{"compound": "orthorhombic Ba4Pb2Ga3Ta3O18 (011)", "space_group": "Imm2, No. 44", "method": "DFT (r2SCAN)", "surface energy [J/m²]": 1.10}
{"compound": "tetragonal LaCoBe (001)", "space_group": "P4/nmm, No. 129", "system": "without spin polarization", "method": "DFT (r2SCAN)", "surface energy [J/m²]": 0.37}
{"compound": "hexagonal BaNb2WO6 (0001)", "space_group": "P-62m, No. 189", "method": "DFT (r2SCAN)", "surface energy [J/m²]": 1.00}
{"compound": "monoclinic Nb10O23 (10-2)", "space_group": "C2/m, No. 12", "method": "DFT (r2SCAN)", "surface energy [J/m²]": 0.82}
{"compound": "orthorhombic Hf2ZrGe3 (110)", "space_group": "Pnma, No. 62", "method": "DFT (r2SCAN)", "surface energy [J/m²]": 1.49}
{"compound": "orthorhombic Li3VO4 (230)", "space_group": "Pmn21, No. 31", "method": "r2SCAN+rVV10", "surface energy [J/m²]": 0.68}
{"compound": "rhombohedral Ba3W2O9 (01-12)", "space_group": "R-3c, No. 167", "method": "DFT (r2SCAN)", "surface energy [J/m²]": 0.44}
{"compound": "Sc4Zr9S24", "space_group": "C2/m", "system": "(010) surface", "method": "r2SCAN+rVV10", "surface energy [J/m²]": 0.90}
{"compound": "hexagonal Ra3GaN3 (10-12)", "space_group": "P63/m, No. 176", "method": "DFT (r2SCAN)", "surface energy [J/m²]": 0.43}
{"compound": "hexagonal TiCo6Ge6 (10-10)", "space_group": "P6/mmm, No. 191", "method": "DFT (r2SCAN)", "surface energy [J/m²]": 1.61}
{"compound": "rhombohedral KLa4P3Te2 (0001)", "space_group": "R-3m, No. 166", "method": "DFT (r2SCAN)", "remark": "may be polar", "surface energy [J/m²]": 0.88}
{"compound": "orthorhombic CoNi2B3 (010)", "space_group": "Cmcm, No. 63", "method": "DFT (r2SCAN)", "surface energy [J/m²]": 2.02}
{"compound": "orthorhombic Ba2AuO3 (110)", "space_group": "Immm, No. 71", "method": "r2SCAN+rVV10", "surface energy [J/m²]": 0.55}
{"compound": "TiSb2", "space_group": "Pnma", "system": "(100) surface", "method": "r2SCAN+rVV10", "surface energy [J/m²]": 0.92}
{"compound": "orthorhombic RhIrO4 (010)", "space_group": "Cmmm, No. 65", "method": "DFT (r2SCAN)", "surface energy [J/m²]": 1.43}
{"compound": "orthorhombic HoPd2Ge (211)", "space_group": "Pnma, No. 62", "method": "DFT (r2SCAN)", "surface energy [J/m²]": 1.35}
{"compound": "tetragonal CsLaRh4As4 (001)", "space_group": "P4/mmm, No. 123", "method": "DFT (r2SCAN)", "surface energy [J/m²]": 0.32}
{"compound": "rhombohedral Si2AsH4 (10-11)", "space_group": "R-3, No. 148", "method": "DFT (r2SCAN)", "surface energy [J/m²]": 0.20}
{"compound": "rhombohedral TaNi4Be (12-32)", "space_group": "R3m, No. 160", "system": "without spin polarization", "method": "DFT (r2SCAN)", "surface energy [J/m²]": 2.79}
{"compound": "monoclinic LiInHfZrS6 (001)", "space_group": "C2/c, No. 15", "method": "r2SCAN+rVV10", "surface energy [J/m²]": 0.57}
{"compound": "Cs2TeF4", "space_group": "P4/mmm", "system": "(100) surface", "method": "r2SCAN+rVV10", "surface energy [J/m²]": 0.25}
{"compound": "ZrSn2", "space_group": "Cmcm", "system": "(111) surface", "method": "DFT (r2SCAN)", "surface energy [J/m²]": 0.92}
{"compound": "cubic TiFe (210)", "space_group": "Pm-3m, No. 221", "system": "without spin polarization", "method": "DFT (r2SCAN)", "surface energy [J/m²]": 3.22}
{"compound": "hexagonal Co4SiSb2 (11-20)", "space_group": "P63/mmc, No. 194", "method": "DFT (r2SCAN)", "surface energy [J/m²]": 1.39}